Simulation summary

* GaAs–In$_{0.625}$Al$_{0.3125}$Ga$_{0.0625}$P heterointerface on GaAs(001): HSE06 with spin–orbit coupling electron barrier from the first layer into the second 0.284 eV, hole barrier from the first layer into the second 0.586 eV, calculated first layer's gap 1.30 eV, calculated second layer's gap 2.17 eV
* orthorhombic WTe$_{2}$(001) deposited on tetragonal HgCdTe$_{2}$(100) [zincblende (110)]: r2SCAN+rVV10 (remark: this method failed a lab check: work of separation) work of separation 0.253 J/m²
* tetragonal SmSF(001) deposited on cubic SnTe(100): r2SCAN+rVV10 work of separation 0.380 J/m², shortest distance across 3.07 Å, interface dipole 0.357 eV
* cubic LaNi$_{2}$(111) deposited on GaSe(0001) [P$\bar{6}$m2]: r2SCAN+rVV10 (remark: this method failed a lab check: work of separation) work of separation 1.33 J/m²
* HfSnO4 (P2/c): DFT-r2SCAN formation energy -2.81 eV per atom
* RbLaS2 (10-14) (R-3m) covered by PbSe (100) (Fm-3m): r2SCAN+rVV10 work of separation 0.761 J/m², shortest distance across 2.89 Å, interface dipole 0.946 eV
* monoclinic Ga$_{2}$Se$_{3}$(010) deposited on cubic Si(110), fit 2: r2SCAN+rVV10 work of separation 1.24 J/m², shortest distance across 2.34 Å, interface dipole -0.779 eV
* tetragonal Ag$_{2}$ZnSnS$_{4}$(103) deposited on tetragonal CuGaSe$_{2}$(103): r2SCAN+rVV10 work of separation 1.31 J/m², shortest distance across 2.25 Å, interface dipole -0.0621 eV
* tetragonal NbGa$_{3}$(001) deposited on orthorhombic PtO$_{2}$(100): r2SCAN+rVV10 (remark: this method failed a lab check: work of separation) work of separation 3.92 J/m²
* rhombohedral Bi$_{2}$Se$_{3}$(0001) deposited on rhombohedral NiTiO$_{3}$(0001): r2SCAN+rVV10 work of separation 0.468 J/m², shortest distance across 2.69 Å, interface dipole 0.0474 eV
* orthorhombic BaNb$_{2}$O$_{6}$(001) deposited on orthorhombic BiCuS$_{2}$(001): r2SCAN+rVV10 work of separation 0.927 J/m², shortest distance across 1.98 Å, interface dipole 0.0780 eV
* tetragonal MoSi$_{2}$(101) deposited on monoclinic Hf$_{2}$Te(100): r2SCAN+rVV10 work of separation 2.23 J/m², shortest distance across 2.62 Å, contact potential 1.03 eV
* film of cubic AlAs(110) on rhombohedral CaGa$_{2}$As$_{2}$(11$\bar{2}$0): r2SCAN+rVV10 with HSE06 band edges valence offset (film less substrate) -1.66 eV, conduction offset (film less substrate) -0.0801 eV
* I-42d CuAlS2(101) on I-42m Zr3GeO8(103): r2SCAN+rVV10 with HSE06 band edges valence offset (film less substrate) 2.41 eV, conduction offset (film less substrate) -0.169 eV
* Pnma NiSi(001) on Pnma Zr3N4(101): r2SCAN+rVV10 with HSE06 band edges (remark: this method failed a lab check: a barrier's change between two metals on one substrate) electron barrier 0.249 eV, hole barrier 1.71 eV
* film of tetragonal Cu$_{2}$CdGeTe$_{4}$(001) on tetragonal Mg$_{2}$NF(001): r2SCAN+rVV10 with HSE06 band edges valence offset (film less substrate) 1.34 eV, conduction offset (film less substrate) -1.81 eV